DFT results

In3GaAs4 [Amm2], +3% biaxial strain in the (001) plane by DFT (PBEsol) -> strain energy per atom 14.13 meV/atom, half-trace of the in-plane stress tensor (compression negative) 2.628 GPa
tetragonal HfSi5N8 [I-4, tetragonal], +2% biaxial strain in the (001) plane by DFT (PBEsol) -> strain energy per atom 6.827 meV/atom, half-trace of the in-plane stress tensor (compression negative) 5.467 GPa
hexagonal intermetallic Sc2Al [P6_3/mmc, hexagonal], +1% biaxial strain in the (10-10) plane by PET-OMAD-S (machine-learned potential) -> strain energy per atom 1.651 meV/atom, half-trace of the in-plane stress tensor (compression negative) 1.303 GPa
trigonal Zr3PtS6Se2 [P3m1, trigonal], -1.5% biaxial strain in the (0001) plane by rev-vdW-DF2 -> strain energy per atom 5.289 meV/atom, half-trace of the in-plane stress tensor (compression negative) -2.458 GPa
CrPt [P4/mmm], -2% uniaxial strain along [001] by PET-OMat-S (machine-learned potential) -> strain energy per atom 2.295 meV/atom, tension-positive uniaxial stress -2.704 GPa
In3GaPAs3 [P3m1], +1.5% biaxial strain in the (0001) plane, other dimensions held by MACE-MPA-0+D3(BJ) (machine-learned potential) -> strain energy per atom 5.200 meV/atom, half-trace of the in-plane stress tensor (compression negative) 2.017 GPa
rhombohedral titanium gallium carbide Ti2GaC [R3m, rhombohedral], -2% uniaxial strain along [1-100] by SevenNet-0 (machine-learned potential) -> strain energy per atom 3.258 meV/atom, tension-positive uniaxial stress -3.770 GPa
gamma-TeO2, +4.5% shear strain between [010] and [100] by DFT (PBEsol) -> strain energy per atom 2.743 meV/atom, shearing stress (τ) 1.290 GPa